inverse Heusler Mn2RuSn in F-43m, (111)-plane biaxial strain: -1.5% / r2SCAN+rVV10 / magnetization M: 2.00 μ_B/atom
Ti2Zn in P63/mmc, on the lattice of Ti2Al / DFT-HSE06 (remark: doubtful: the cells may be in different spin or electronic states, so their differences needn't come from the stated change) / magnetization M: 0.69 μ_B/atom
YBaCuFeO5 in P4mm, -1% uniaxial strain along [001] / DFT-HSE06 (remark: not the ground state) / magnetization M: 0.67 μ_B/atom
Co4Pd in Immm / DFT-r2SCAN / magnetization M: 1.58 μ_B/atom
triclinic CoSnCl4F2 in P-1 / DFT-PBEsol / magnetization M: 0.38 μ_B/atom
orthorhombic FeIn2 in Fmmm, in the FeSn2 lattice / DFT-PBEsol / magnetization M: 0.00 μ_B/atom
tetragonal EuAgSeF in P4/nmm, +1% uniaxial deformation along [110] / r2SCAN+SOC / magnetization M: 1.74 μ_B/atom
tetragonal LiBaAgVSe4 in I-4 / DFT-PBEsol / magnetization M: 0.12 μ_B/atom